Calculated properties

formula & symmetry & case & method & O–O–Ga bond angle [deg] \\
\hline
β-gallium oxide & C2/m & (O$_{\mathrm{i}}$ + O$_{\mathrm{i}}$) complex, charge 0, at a 3-fold site of O, C1 but nearly Cs symmetry, atom: one of the defect's two O, with 1 O and 1 Ga as neighbours & r²SCAN & 81 \\